Calculated properties

Compound  Space group  System  Method  Remark  Result
orthorhombic ZnAgSeBr  Pca21, #29  -  r2SCAN+rVV10  -  ρ 5.40 g/cc; energy relative to competing phases 38 meV per atom; cohesive energy 2.84 eV per atom
triclinic MoCa2SrO6  P-1, #2  -  DFT-r2SCAN  -  calculated electronic band gap 2.9 eV
monoclinic SnMg31Te24S8  Cm, #8  -  HSEsol  -  calculated electronic band gap 2.3 eV
monoclinic TaRuSr2O6(110) surface  P21/c, #14  -  DFT-r2SCAN  -  γ_surf 1.4 J m-2
orthorhombic MoWMg2N4(010) surface  Pmmn, #59  -  DFT-r2SCAN  -  γ_surf 2.7 J m-2
orthorhombic La3NTe  Pnma, #62  -  DFT-PBEsol  -  formation energy from the elements -1.2 eV per atom
monoclinic ZrLa2CaO6(010) surface  P21/c, #14  against: GaAs  band alignment (HSE06, as a correction to r2SCAN)  about 0.3 eV less on a face of like energy  HSE06 hole injection barrier from GaAs 1.36 eV; limiting energy barrier from GaAs at the lowest-energy facet with the HSE06 hybrid functional 1.36 eV
triclinic Zr4HfSc7Ca4AsS23  P1, #1  -  r2SCAN+rVV10  -  K_0 50 GPa
rhombohedral Ag17Ca2(10-10) surface  R-3m, #166  -  DFT-r2SCAN  -  γ_surf 0.9 J m-2
tetragonal Cu6NiGe(111) surface  P4/mmm, #123  NSP calculation  DFT-r2SCAN  -  work function φ 4.5 eV
trigonal Bi4Sr3Sb2O18  P321, #150  -  an optimally tuned hybrid (PBE-based, with a spin-orbit correction)  -  offset of the lowest direct gap above the band gap, calculated with the optimally tuned hybrid 0.05 eV
hexagonal Mn5Si3  P63/mcm, #193  -  DFT-HSE06  the magnetic order is undecided  largest local moment 3.72 μB; saturation magnetic polarisation J_s 1.76 T; energy by which FM order is favored over the best competing order 12 meV per magnetic atom